Simulation summary

Compound  Space group  System  Functional  Remark  Electron effective mass [m_e]
Mo$_3$WS$_8$  #44  under uniaxial strain of +1.5% in the [100] direction, other dimensions fixed  r2SCAN  doubtful  0.61